Calculations on Ba5P2OS [Cmc21] with r2SCAN+rVV10 yield an average Bader volume per Ba atom of 28.6 Å³, an average Bader volume per P atom of 42.6 Å³, an average Bader volume per O atom of 18.6 Å³ and an average Bader volume per S atom of 34.1 Å³. Calculations on Nb6InSi [Pm-3] with r²SCAN yield an average Bader volume per Nb atom of 17.0 Å³, an average Bader volume per In atom of 20.2 Å³ and an average Bader volume per Si atom of 19.2 Å³. With r²SCAN, we obtain for BaHgPa2O7 [I-4m2] an average Bader volume per Ba atom of 22.5 Å³, an average Bader volume per Hg atom of 23.8 Å³, an average Bader volume per Pa atom of 16.1 Å³ and an average Bader volume per O atom of 16.1 Å³. Calculations on ScAgSn2 [P4/mmm] with r²SCAN yield an average Bader volume per Sc atom of 12.4 Å³, an average Bader volume per Ag atom of 21.4 Å³ and an average Bader volume per Sn atom of 26.2 Å³. With r²SCAN, we obtain for ScCu3 [Pmmn] an average Bader volume per Sc atom of 10.2 Å³ and an average Bader volume per Cu atom of 15.1 Å³. Calculations on PbO2 [I4/m] with r²SCAN yield an average Bader volume per Pb atom of 14.5 Å³ and an average Bader volume per O atom of 15.7 Å³. With r2SCAN+rVV10, we obtain for LuAg3Cl6 [R-3] an average Bader volume per Ag atom of 19.8 Å³, an average Bader volume per Lu atom of 13.1 Å³ and an average Bader volume per Cl atom of 27.9 Å³. With r²SCAN, we obtain for ScPd5Al2 [I4/mmm] an average Bader volume per Sc atom of 10.3 Å³, an average Bader volume per Pd atom of 19.5 Å³ and an average Bader volume per Al atom of 5.7 Å³. Calculations on SrPt2In [R-3m] with r²SCAN yield an average Bader volume per Sr atom of 19.8 Å³, an average Bader volume per Pt atom of 27.9 Å³ and an average Bader volume per In atom of 20.6 Å³. With r²SCAN, we obtain for CaLaCu2 [P21/m] an average Bader volume per Ca atom of 16.1 Å³, an average Bader volume per La atom of 27.3 Å³ and an average Bader volume per Cu atom of 27.2 Å³. With r2SCAN+U, we obtain for BaLa2Mn3O9 [P-3c1] an average Bader volume per Ba atom of 19.8 Å³, an average Bader volume per La atom of 17.5 Å³, an average Bader volume per Mn atom of 7.1 Å³ and an average Bader volume per O atom of 11.5 Å³. With r²SCAN, we obtain for GaCrTi3Se8 [R3m] an average Bader volume per Ga atom of 15.1 Å³, an average Bader volume per Cr atom of 10.8 Å³, an average Bader volume per Ti atom of 10.2 Å³ and an average Bader volume per Se atom of 28.8 Å³. With r²SCAN, we obtain for Mg3Ir [P63/mmc] an average Bader volume per Mg atom of 7.0 Å³ and an average Bader volume per Ir atom of 52.7 Å³. Calculations on Ba2Sr2Ag3 [C2/m] with r²SCAN yield an average Bader volume per Ba atom of 37.4 Å³, an average Bader volume per Sr atom of 35.3 Å³ and an average Bader volume per Ag atom of 48.0 Å³. Calculations on Y4CoAg [F-43m] with r²SCAN yield an average Bader volume per Y atom of 20.6 Å³, an average Bader volume per Co atom of 30.2 Å³ and an average Bader volume per Ag atom of 32.0 Å³. Calculations on CaMg7Al5 [Imm2] with r²SCAN yield an average Bader volume per Ca atom of 16.4 Å³, an average Bader volume per Mg atom of 9.8 Å³ and an average Bader volume per Al atom of 36.2 Å³. Calculations on C11H14OS [P-1] with r2SCAN+rVV10 yield an average Bader volume per C atom of 9.8 Å³, an average Bader volume per H atom of 6.4 Å³, an average Bader volume per O atom of 18.6 Å³ and an average Bader volume per S atom of 26.8 Å³. With r²SCAN, we obtain for Sc6NiSi2 [P-62m] an average Bader volume per Sc atom of 13.4 Å³, an average Bader volume per Ni atom of 32.1 Å³ and an average Bader volume per Si atom of 33.0 Å³. Calculations on V2AuAl [P4/mmm] with r²SCAN yield an average Bader volume per V atom of 12.1 Å³, an average Bader volume per Au atom of 25.5 Å³ and an average Bader volume per Al atom of 10.2 Å³. With r²SCAN, we obtain for LaCuO3 [Pnma] an average Bader volume per La atom of 17.1 Å³, an average Bader volume per Cu atom of 7.1 Å³ and an average Bader volume per O atom of 11.1 Å³. With r²SCAN, we obtain for Rb3Ta3O6(BO3)2 [P-62m] an average Bader volume per Rb atom of 21.7 Å³, an average Bader volume per Ta atom of 9.0 Å³, an average Bader volume per B atom of 1.8 Å³ and an average Bader volume per O atom of 14.3 Å³. Calculations on (NH4)2S5 [P21/c] with r2SCAN+rVV10 yield an average Bader volume per N atom of 15.8 Å³, an average Bader volume per H atom of 3.0 Å³ and an average Bader volume per S atom of 27.2 Å³. Calculations on YMo2Fe10 [Immm] with r²SCAN yield an average Bader volume per Y atom of 14.2 Å³, an average Bader volume per Mo atom of 15.7 Å³ and an average Bader volume per Fe atom of 13.2 Å³. With r²SCAN, we obtain for Ca3LaGa2 [Pmc21] an average Bader volume per Ca atom of 17.2 Å³, an average Bader volume per La atom of 29.6 Å³ and an average Bader volume per Ga atom of 48.4 Å³.